Calculated properties

We ran r²SCAN on Al5CoLi (space group P4/mmm) and found that its volume is 15.2 Å³ per atom. When BiLi3Br6 (space group P31m) is calculated with r²SCAN, the static dielectric constant is 6.9. We ran r²SCAN on SrLi2SiS4 (space group I-42m) (remark: without LO-TO splitting) and found that its highest zone-center phonon frequency is 517 cm⁻¹. When SnAsBr (space group P-3m1) is calculated with HSE, the computed least direct gap is 1.49 eV.